| formula | symmetry | system | theory | remark | result | observed |
|---|---|---|---|---|---|---|
| intermetallic Pt2Al3(10-10) surface | P-3m1 | t_film = 10.9 Å | DFT (PBE) | - | average DOS within approximately ±0.2 eV of the Fermi level 0.288 states/eV per atom | - |
| Ge2HfSi2Ti | P2 | - | DFT (r2SCAN) | - | mass density 7.452 g/cm³; average nearest-neighbor distance 2.597 Å; a-axis lattice constant 6.166 Å; b lattice parameter 5.011 Å; c-axis lattice parameter 6.171 Å; ∠(a, c) of the conventional cell 91.40 degrees | - |
| LiNa3Nb2O12Sb2 | R3 | - | DFT (PBE) | - | hole effective mass (harmonic mean over directions) 3.297 m_0; Hill-averaged shear modulus G_H 83.62 GPa; polycrystalline Young's modulus (Hill) 206.1 GPa; C11 250.8 GPa; C12 58.66 GPa; C13 75.80 GPa | - |
| vanadium niobium selenide (VNbSe4) | P-6m2 | Mo substitutional on Nb, 1-in-4 replacement | PBE+D3(BJ) | - | substitutional energy 0.55 eV | - |
| GeSi3(010) surface | Pmc21 | H-capped slab of thickness 20.1 Å | DFT (LDA) | - | E_vac − E_VBM 4.42 eV | - |
| intermetallic TiAl(110) surface | Pmmm | t_film = 7.1 Å | DFT (LDA) | - | average DOS within approximately ±0.2 eV of the Fermi level 1.122 states/eV per atom | - |
| GeO8Zr3 | I-42m | Lu substitutional on Zr (4-fold site), 1-in-6 replacement | WC | doubtful: it includes the strain energy of another functional's geometry | substitutional energy 2.36 eV | - |
| thortveitite-type Ge2In2O7(110) surface | C2/m | t_film = 5.3 Å | DFT (PBEsol) | doubtful: it includes the strain energy of another functional's geometry | surface energy γ 1.11 J/m2 | - |
| MoSSe3W | Cm | 2D slab, 1 layer thick | PBE+D3(BJ) | doubtful | electron affinity (EA) 3.95 eV | - |
| MgO3Si | R3c | neutral Mg vacancy, 40-atom host supercell, chemical potentials taken from the elemental phases | DFT (PBEsol) | - | formation energy 8.26 eV | - |
| hcp Sc | P63/mmc | (0001) surface, 7.6 Å film | DFT (PBE) | - | calculated energy gap 0.00 eV | bulk Sc (P63/mmc): band gap = 0 eV (a metal, no gap) |
| Ge2O6Sn(001) surface | C2/c | t_film = 7.9 Å | LAK | - | E_vac − E_VBM 7.50 eV | - |